Computed values

At the ωB97X-D3(BJ) level, the protonolysis reaction WF6 + (CH3)2NNH2 → W(CH3N(CH3)NH)F5 + HF in the gas phase shows a S(products) − S(reactants) at 298 K and 1 bar of -15.2 J/(mol K) and a change in zero-point energy on reaction of -7.4 kJ mol⁻¹. At the ωB97X-D3(BJ) level, the gas-phase insertion TiF4 + SiCl2 → Ti(SiCl2F)F3 shows a S(products) − S(reactants) at 298 K and 1 bar of -143.5 J/(mol K) and a change in zero-point energy on reaction of 5.6 kJ mol⁻¹. According to ωB97X-D3(BJ), the metathesis reaction WOCl$_4$ + AlH(CH$_3$)$_2$ → WH(O)Cl$_3$ + Al(CH$_3$)$_2$Cl in the gas phase has a S(products) − S(reactants) at 298 K and 1 bar of 18.3 J/(mol K) and a change in zero-point energy on reaction of 5.6 kJ mol⁻¹. At the ωB97X-D3(BJ) level, the gas-phase ligand exchange IrF6 + SiH(CH3)3 → IrHF5 + SiF(CH3)3 shows a S(products) − S(reactants) at 298 K and 1 bar of 33.3 J/(mol K) and a change in zero-point energy on reaction of -2.1 kJ mol⁻¹. According to ωB97X-D3(BJ), the oxidative addition reaction Ru(dmbd)(CO)$_2$ + CH$_3$CH$_2$I → Ru(C$_2$H$_5$)(dmbd)I(CO)$_2$ in the gas phase (dmbd: 2,3-dimethylbutadiene) has a S(products) − S(reactants) at 298 K and 1 bar of -192.3 J/(mol K) and a change in zero-point energy on reaction of 6.7 kJ mol⁻¹. At the ωB97X-D3(BJ) level, the gas-phase ligand exchange Nb(CH3)3Cl2 + AlCl3 → Nb(CH3)2Cl3 + Al(CH3)Cl2 shows a S(products) − S(reactants) at 298 K and 1 bar of 14.9 J/(mol K) and a change in zero-point energy on reaction of 2.4 kJ mol⁻¹. According to ωB97X-D3(BJ), H + IrF$_6$ → HF + IrF$_5$ (abstraction, gas phase) (remark: a ground state's spin is unsure) has a S(products) − S(reactants) at 298 K and 1 bar of 73.4 J/(mol K) and a change in zero-point energy on reaction of 14.4 kJ mol⁻¹. According to ωB97X-D3(BJ), the gas-phase abstraction Ir(MeCp)(chd) + Cl → Ir(cyclo[C(CH2)CHCHCHCH])(chd) + HCl (chd: 1,3-cyclohexadiene) has a S(products) − S(reactants) at 298 K and 1 bar of 22.9 J/(mol K) and a change in zero-point energy on reaction of -18.3 kJ mol⁻¹.